Computed values

Task: estimate the r²SCAN+rVV10 result for a C atom (bonded to O and 2 C) of intact adsorbed hexafluoroacetylacetone (enol) on hydroxylated hexagonal La2O3(0001) surface at a coverage of 10.0 OH nm⁻² (adsorbed at a surface density of 0.83 × 10¹⁴ per cm²) (remark: one of several forms of this termination; the surface is metastable, as it has a lower form; a bond of the surface opens).
Answer: internuclear distance of the carbon-oxygen bond 1.30 Å, length of the shortest carbon–carbon bond 1.36 Å, C-C bond length (max) 1.52 Å and z − z(top heavy atom of the adsorbate-free surface) 1.9 Å

Q: What does r²SCAN+rVV10 give for a C atom (in C4O4W; bonded to O and W; one of 4 alike) of the adsorbed product of the step W(CO)5* → W(CO)4* + CO* (earlier: W(CO)6 dissociates at its bond to CO) on Al(111) (clean surface) (adsorbed at a surface density of 0.91 × 10¹⁴ per cm²) (remark: the product may have lower forms)?
A: The internuclear distance of the carbon-oxygen bond is 1.15 Å, the internuclear distance of the carbon-tungsten bond is 2.00 Å and the z − z(top heavy atom of the adsorbate-free surface) is 3.4 Å.

Q: What does r²SCAN+rVV10 give for a C atom (in CO; bonded to O, and to Ru of the surface) of the adsorbed product of the step W(CO)6 → W(CO)5* + CO* on Ru(0001) (clean surface) (adsorbed at a surface density of 0.99 × 10¹⁴ per cm²) (remark: the product may have lower forms)?
A: The internuclear distance of the carbon-oxygen bond is 1.15 Å, the C–Ru bond length to the surface is 1.88 Å and the z − z(top heavy atom of the adsorbate-free surface) is 2.0 Å.